With DFT (PBEsol), we obtain for Zr3Ge3N8 [R-3m] a ΔH_f of -0.7 eV/atom.